Simulation summary

[r2SCAN meta-GGA] Nb2WMo2 in I4/mmm: ρ0λ along c = 9.135 10⁻¹⁶ Ω m²
[DFT (PBEsol)] ordered Ni2Ge0.5Si0.5 in P4mm: ρ0λ along c = 32.39 10⁻¹⁶ Ω m²
[DFT (PBEsol)] La3AuGa2 in P4/mmm: ρ0λ along c = 11.50 10⁻¹⁶ Ω m², νH = 0.341, longitudinal sound velocity vl (polycrystalline) = 3.345 km/s, transverse wave speed cT in a polycrystalline solid = 1.644 km/s, Debye characteristic temperature from elastic data = 186.7 K
[r2SCAN meta-GGA] HfAgCu in P4/nmm: ρ0λ along c = 51.68 10⁻¹⁶ Ω m²
[DFT (PBEsol)] LaIr2B2C in I4/mmm: ρ0λ along c = 16.38 10⁻¹⁶ Ω m²
[r²SCAN+D3(BJ)] Zr2PdGa in P4/mmm: ρ0λ along c = 20.30 10⁻¹⁶ Ω m²
[DFT (PBEsol)] Zr2TiGa in P4/mmm, lattice parameters set to Zr2TiSn values: ρ0λ along c = 17.17 10⁻¹⁶ Ω m²
[r2SCAN meta-GGA] BaPt2Al2 in I4/mmm, lattice parameters set to BaPt2Zn2 values: ρ0λ along c = 22.99 10⁻¹⁶ Ω m²
[r2SCAN meta-GGA] PdPtGe in P6_3mc: ρ0λ along c = 11.76 10⁻¹⁶ Ω m²
[r²SCAN+rVV10] delafossite PdCoO2, under 10 GPa: ρ0λ along c = 6567 10⁻¹⁶ Ω m²
[r2SCAN meta-GGA] Mg2NiCu3 in R-3m, lattice parameters set to Mg2IrCu3 values (remark: doubtful: two programs disagree under PBEsol): ρ0λ along c = 26.56 10⁻¹⁶ Ω m²
[DFT (PBEsol)] Nb5Zn in P-62m: ρ0λ along c = 9.463 10⁻¹⁶ Ω m²